1. AuCNS in P6₃mc: LDA hole mass (harmonic mean over directions) 0.549 m_e